{"formula": "Pca2₁ HfO2", "case": "(001)-oriented film under +1% epitaxial (biaxial) strain, coherent switching in which polar and spacer layers interchange", "xc": "r2SCAN+rVV10", "mean anion shift relative to the cation sublattice [Å]": 0.554, "effective charge per anion over the polarization reversal path [e]": -1.91}
{"formula": "amorphous SiO2 with 4.1 OH/nm²", "case": "reaction [C2H3O2]* + Hf(MeCp)2Me(OMe) → Me* + [C2H3O2]Hf(MeCp)2(OMe) (Hf(MeCp)2Me(OMe) = methoxo(methyl)bis(methylcyclopentadienyl)hafnium) at a full inhibitor layer of acetic acid (bound by AcOH + OH* → C2H3O2* + H2O; 3.4 per nm²), 1.45 nm² of surface per supercell", "xc": "HSE06-D3(BJ)//r2SCAN+rVV10", "remark": "not checked against measurements; one patch of a glass that a learned potential made; the slab has a lower form", "final-state energy with products adsorbed, relative to reactants at infinite separation [eV]": -1.54}
{"formula": "In-Ga-Zn oxide (amorphous, 5:1:6 metal atomic ratio)", "case": "Ga atom (neighbours O at 1.83, 1.89 and 1.89 Å; H at 1.62 Å; nearest metal Zn at 3.13 Å; 1.62 Å from the defect) at an O vacancy holding one H (charge -1; as H on metal; the missing O was bonded to 1 In, 1 Ga and 1 Zn; nearest metals Ga at 1.8 Å, Zn at 2.1 Å, In at 2.7 Å, In at 3.0 Å and Zn at 3.0 Å)", "xc": "LAK ΔSCF on r2SCAN geometries", "remark": "not checked against measurements; a learned potential made the glass; it may ionize in a larger cell; metals trap two of the electrons, and in HSE06 such forms are almost never as stable as charge +1; includes a lasting rearrangement of the glass; without the cell's charged background, about 0.2 eV higher per unit of positive charge", "Ga 2p chemical shift in binding energy, referenced to the average of all Ga sites in the defect-free film [eV]": 0.54}
{"formula": "adsorbed Ta(CH3OH)(CH3O)2(NH2) species on the N-terminated (10-11) facet of ε-phase TaN", "xc": "RPBE//rev-vdW-DF2", "remark": "the same calculation in rev-vdW-DF2 missed its lab check", "energy of formation from Ta(s), CH4(g), H2O(g), NH3(g) and H2(g) [eV]": 0.70}
{"formula": "amorphous Al2O3 with 7.2 OH per nm²", "case": "MoCl5 adsorbed on a full inhibitor layer of acetylacetone (enol) (bound by Hacac + OH* → C5H7O2* + H2O; 3.6 per nm²), less one molecule per cell,, 1.11 nm² cell, gas at 10 Pa", "xc": "transition-state theory on optB88-vdW//r2SCAN+rVV10", "remark": "not checked against measurements; a better pose may have been missed; one patch of a glass that a learned potential made; the adsorbed precursor has a lower state, perhaps behind a barrier; the slab has a lower form; with estimated vibrations", "log₁₀ of the equilibrium fractional surface coverage of the undissociated molecule at 400 °C, reactions excluded": -6.7}
{"formula": "zinc monoxide (ZnO)", "case": "hydrogen interstitial defect paired with copper incorporated on the zinc sublattice (H_i–Cu_Zn), charge 0, Cs symmetry, atom: the defect's H, with 1 O and 1 Cu as neighbours", "xc": "r2SCAN", "∠O–H–Cu [°]": 157, "H···A distance (A = nearest acceptor faced by O–H, here O) [Å]": 2.45, "donor–acceptor distance d(O···O) for the closest acceptor faced by O–H [Å]": 3.28, "∠O–H···O (nearest acceptor faced by O–H) [°]": 141}
{"formula": "polar orthorhombic (Pca21) Hf0.25Zr0.75O2 with Ba on 6.25% of the cation sites and compensating vacancies on 3.12% of the O sites", "case": "stress-free, one quasi-random Zr23Hf7Ba2O62 cell", "xc": "r2SCAN", "remark": "not checked against measurements", "mean optical dielectric constant": 4.88}
{"formula": "elementary step SiCl2F2* → SiCl2F* + F* on the Si-terminated (011) surface of PtSi (axes b < a < c)", "xc": "r2SCAN+rVV10//rev-vdW-DF2", "remark": "the same calculation in rev-vdW-DF2 missed its lab check", "barrier height from the adsorbed reactant to the transition state [eV]": 0.82, "transition-state energy relative to the gas-phase reactant [eV]": 0.45}
{"formula": "In-Ga-Zn oxide (amorphous, 3:1:1 metal atomic ratio)", "case": "In atom (neighbours O at 2.03, 2.08, 2.20 and 2.36 Å; H at 1.86 Å; nearest metal In at 3.09 Å; 1.86 Å from the defect) at an O vacancy holding two H (charge +2; as one H on metal and a hydroxyl; the missing O was bonded to 2 In and 2 Zn; nearest metals In at 2.0 Å, Zn at 2.2 Å, In at 2.4 Å, Zn at 2.7 Å and Zn at 3.1 Å)", "xc": "LAK ΔSCF on r2SCAN geometries", "remark": "not checked against measurements; a learned potential made the glass; without the cell's charged background, about 0.2 eV higher per unit of positive charge", "In 3d chemical shift in binding energy, referenced to the average of all In sites in the defect-free film [eV]": 0.53}
{"formula": "MgO with a hydroxylated (111) face carrying bridging OH at an areal density of 13.1 nm⁻²", "case": "Hf atom (in Cl3Hf; bonded to 3 Cl, and to 3 O of the surface) of the adsorbed product of the step O-H* + HfCl4 → O-HfCl3* + HCl, 1.09 nm⁻² coverage", "xc": "r2SCAN ΔSCF on r2SCAN+rVV10 geometries", "remark": "its lab check passed, but had no case like this; its calibration, in a metal, may not carry over; the product may have lower forms; less sure for a transition metal in a compound", "Hf 4f7/2 core-electron binding energy (CEBE) from the adsorbate-free substrate's vacuum level on a scale anchored to one measured line [eV]": 19.43}
{"formula": "β-Si3N4(0001) with 6.0 OH and 6.0 NH per nm²", "case": "reaction O-[C4H12NSi]* + HfCl4 → O-HfCl3* + [C4H12NSi]Cl at a full inhibitor layer of bis(dimethylamino)dimethylsilane (bound by SiMe2(NMe2)2 + H* → SiC4H12N* + C2H7N; 2.0 per nm²), less one molecule per cell,, 1.50 nm² cell, gas at 10 Pa", "xc": "transition-state theory on ωB97M-V//r2SCAN+rVV10", "remark": "not checked against measurements; the slab has a lower form; with estimated vibrations", "log10 of the net rate per site in s⁻¹ at 150 °C, ignoring competing reactions": -28.9, "log10 of the net rate per site in s⁻¹ at 250 °C, ignoring competing reactions": -20.8, "log10 of the net rate per site in s⁻¹ at 350 °C, ignoring competing reactions": -15.6}
{"formula": "hafnium(IV) silicate (HfSiO4)", "sg": "I4_1/amd", "case": "oxygen-site vacancy (VO), net charge -3, electron spin 1/2, roughly Cs local symmetry", "xc": "r2SCAN on HSE06 geometries", "remark": "the state is in doubt", "sum of Hf atomic spin populations [electrons]": 0.48, "sum of O atomic spin populations [electrons]": 0.28, "sum of Si atomic spin populations [electrons]": 0.23}
{"formula": "Ru(0001), with a quarter layer of O in hcp hollows (2×2)", "case": "O atom (bonded to H and C, and to Ru of the surface; donating an H bond to O) of intact adsorbed BuOH, coverage 0.99 per nm²", "xc": "r2SCAN on r2SCAN+rVV10 geometries", "ground-state q_Bader(O) [e]": -1.19, "Bader charge on O in the core-hole state, including the charge of the hole [e]": -0.80, "increase in the adsorbate's Bader electron population with the core hole (an overestimate of the charge transfer)": 0.32}
{"formula": "hexagonal layered AlN with the atomic layers fixed flat", "case": "coherent with the wurtzite (0001) plane under +3% biaxial strain", "xc": "LDA", "remark": "not checked against measurements", "total energy difference with respect to the wurtzite-phase film [meV per formula unit]": 182.8}
{"formula": "Al3Zr4", "sg": "P6/mmm", "case": "antisite aluminum on the zirconium sublattice (AlZr), Zr(2d) site", "xc": "RPBE + defect scattering theory", "remark": "not checked against measurements", "direction-averaged residual resistivity per atomic percent in the dilute limit [μΩ cm per at.%]": 20.3}
{"formula": "interstitial H at the coincidence interface of NiAl(110) with two sheets of graphene", "case": "one solute atom per 1.04 nm², matched at 9:20 surface cells, rotated by 30°, graphene strained by 0.8% and -1.2%", "xc": "r2SCAN+rVV10", "remark": "the same calculation in r2SCAN missed its lab check; an idealized interface, with no sites tried inside the graphene", "Rice-Wang strengthening energy η per solute atom (η < 0 for embrittlement, solute on the graphene side after separation) [eV]": 1.98, "change in the work of separation per area (solute on the graphene fracture surface) [J/m²]": 0.31}
{"formula": "InGaZnO4 in a low-density amorphous state at 5.53 g/cm³", "case": "O atom (of a hydroxyl; neighbours Zn at 2.12 Å (which has 4 O), In at 2.17 Å (5 O), In at 2.21 Å (6 O); H at 0.986 Å; 0.99 Å from the defect) at interstitial H (charge +1; as a hydroxyl; nearest metals In at 2.5 Å, Zn at 2.6 Å, In at 2.6 Å, Zn at 2.7 Å and Ga at 2.9 Å), broadening = 1 eV, energy calibrated to expt. ZnO peak", "xc": "LAK with a full core hole on r2SCAN geometries", "remark": "such values missed their lab check; a learned potential made the glass; includes a lasting rearrangement of the glass", "O K-edge absorption onset at a cross section of 0.25 Mb [eV]": 533.43, "O K-edge XAS intensity-weighted average energy (IWAE, 528–548 eV) [eV]": 539.32, "energy position E_max of the only O K-edge XAS maximum [eV]": 538.2}
{"formula": "isolated neutral Cu–Sn atom pair", "case": "lowest state found, referenced to the free atoms", "xc": "scalar-relativistic Hartree-Fock", "remark": "not checked against measurements", "pair interaction energy at an interatomic distance of 0.3 Å [eV]": 8996.6, "pair interaction energy at an interatomic distance of 0.35 Å [eV]": 6040.4, "pair interaction energy at an interatomic distance of 0.4 Å [eV]": 4224.1, "pair interaction energy at an interatomic distance of 0.45 Å [eV]": 3038.7, "pair interaction energy at an interatomic distance of 0.5 Å [eV]": 2165.5, "pair interaction energy at an interatomic distance of 0.6 Å [eV]": 1154.2}
{"formula": "cluster of 4 aluminum atoms on a (0001)-oriented 4H-SiC substrate passivated with one H per uppermost Si atom", "case": "most favorable lying-down configuration", "xc": "r2SCAN+rVV10", "minimum Al-Al interatomic distance in the cluster [Å]": 2.62, "shortest distance to a surface H atom [Å]": 1.99, "net Bader charge of the cluster [e]": 0.49, "Hirshfeld-partitioned net spin moment on the supported cluster [μB]": 0.0, "adhesion energy relative to the free cluster frozen in its supported geometry (positive = bound) [eV]": 0.68}
{"formula": "gas-phase dissociative electron attachment e⁻ + NiCp(OH) → Ni(OH)⁻ + Cp", "xc": "B2GP-PLYP-D3(BJ)//ωB97X-D3(BJ)", "remark": "not checked against measurements; a ground state's spin is unsure", "thermochemical threshold Eth(0 K) [eV]": 2.65}
{"formula": "hydrogen transfer from adsorbed CH3CHCH to the Si-terminated (10-11) surface of hexagonal MoSi2 to form adsorbed CH2CHCH", "xc": "harmonic transition-state theory on optB88-vdW//rev-vdW-DF2", "remark": "the same calculation in rev-vdW-DF2 missed its lab check on barriers", "log10 of the rate constant of the forward reaction in s⁻¹ at 200 °C": 1.6, "log10 of the rate constant of the forward reaction in s⁻¹ at 300 °C": 3.6, "log10 of the rate constant of the forward reaction in s⁻¹ at 400 °C": 5.0, "log10 of the reverse rate coefficient in s⁻¹ per surface site at 300 °C, for unit coverages of the reacting species": 3.1}
{"formula": "isolated neutral S–Ti atom pair", "case": "lowest-energy electronic solution found, classical scattering integral over the repulsive part of the pair potential, energy as ECM", "xc": "scalar-relativistic CCSD(T)", "remark": "not checked against measurements", "momentum transfer cross-section σmt at a collision energy of 100 eV [Å²]": 3.21, "momentum transfer cross-section σmt at a collision energy of 300 eV [Å²]": 1.91, "momentum transfer cross-section σmt at a collision energy of 1000 eV [Å²]": 0.886, "momentum transfer cross-section σmt at a collision energy of 3000 eV [Å²]": 0.391}
{"formula": "pristine Cu(111)", "case": "N atom (bonded to 2 C and Hf, and to Cu of the surface; one of 3 alike) of intact adsorbed HfCp(NMe2)3, 0.67 nm⁻² coverage", "xc": "PBEsol ΔSCF on r2SCAN+rVV10 geometries", "remark": "not checked against measurements", "N 1s core-level shift relative to N bonded to 2 C and Hf in gas-phase HfCp(NMe2)3, with the work function of the adsorbate-free surface added [eV]": 0.69}
{"formula": "Al-terminated θ-CuAl2(110) / about 5 Å of melt-quenched TiN / Al-terminated θ-CuAl2(110) junction", "case": "energetically most favorable of 3 small supercell samples, bottom-to-top layer order, in-plane alignment with close-packed rows parallel", "xc": "r2SCAN", "remark": "this method missed its lab check; a learned potential made the glass; the film has reacted with the leads", "lowest unrelaxed work of separation among the cuts [J/m^2]": 2.52, "relaxed work of separation at the weakest unrelaxed cut [J/m^2]": 2.42, "rigid work of separation (between the lower CuAl2 and the TiN) [J/m²]": 2.89, "rigid work of separation (between the TiN and the upper CuAl2) [J/m²]": 2.81}